Simulation summary

According to DFT-r2SCAN, RbLiScF5 (C2/c, no. 15) has an energy above hull of 28 meV/atom, a cohesive energy of 5.04 eV/atom and a density of 3.06 g/cm³.